According to r2SCAN meta-GGA, CaHP (Pnma) has a density of 2.247 g/cm3, an average distance from each atom to its closest neighbor of 1.816 Å, a cell parameter a of 7.995 Å, a lattice parameter b of 4.437 Å, a c lattice constant of 6.006 Å and a mean distance between the P site and its first-shell neighbors of 1.437 Å.

At the r2SCAN meta-GGA level, AuMg₅ (P6̄2m) shows a density of 4.439 g/cm3, an average distance from each atom to its closest neighbor of 2.962 Å, a cell parameter a of 5.314 Å, a c lattice constant of 4.871 Å and an average distance from the Mg site to its 12 nearest neighbors of 3.046 Å.

At the DFT (PBEsol) level, ordered In₀.₂₅Ga₀.₂₅Al₀.₅Sb₀.₂₅As₀.₇₅ (Cm) shows a density of 5.914 g/cm3, an average distance from each atom to its closest neighbor of 2.660 Å, a cell parameter a of 13.21 Å, a lattice parameter b of 3.785 Å, a c lattice constant of 6.697 Å and a lattice parameter β (conventional cell) of 101.2 °.

According to r2SCAN meta-GGA, ordered Ga₀.₂Al₀.₈N (I4̄) has a density of 3.876 g/cm3, an average distance from each atom to its closest neighbor of 1.896 Å, a cell parameter a of 6.948 Å, a c lattice constant of 4.396 Å and an average distance from N to its 4 nearest neighbors of 1.903 Å.

At the r2SCAN meta-GGA level, GaAl2As2P (Cm) shows a density of 3.828 g/cm3, an average distance from each atom to its closest neighbor of 2.400 Å, a cell parameter a of 13.14 Å, a lattice parameter b of 3.967 Å, a c lattice constant of 5.601 Å and a lattice parameter β (conventional cell) of 115.2 °.

At the DFT (PBEsol) level, TaTiMn4 (F-43m) shows a density of 9.958 g/cm3, an average distance from each atom to its closest neighbor of 2.497 Å, a cell parameter a of 6.688 Å and an average distance from the Ta site to its 16 nearest neighbors of 2.804 Å.

According to r2SCAN meta-GGA, Zr₂WAu (Fm3̄m) has a density of 12.24 g/cm3, an average distance from each atom to its closest neighbor of 2.917 Å, a cell parameter a of 6.737 Å and an average distance from the W site to its 8 nearest neighbors of 2.917 Å.

According to r2SCAN meta-GGA, Hg₃S₂Se (Cmc2₁) has a density of 7.585 g/cm3, an average distance from each atom to its closest neighbor of 2.584 Å, a cell parameter a of 12.76 Å, a lattice parameter b of 7.360 Å, a c lattice constant of 6.946 Å and an average distance from the Hg site to its 4 nearest neighbors of 2.605 Å.